tetragonal vanadium tungsten molybdenum silicide (VWMo2Si8) in P4/mmm, no. 123
functional: DFT-HSE06
density of states within about 0.4 eV of the Fermi level: 0.182 states/eV per atom
shear modulus (Hill average): 192.2 GPa
Young's modulus (Hill average): 447.8 GPa
elastic constant C11: 400.9 GPa
elastic constant C12: 143.2 GPa
elastic constant C13: 98.04 GPa

NaCl-type GaTe
functional: DFT (LDA)
density of states within about 0.4 eV of the Fermi level: 0.357 states/eV per atom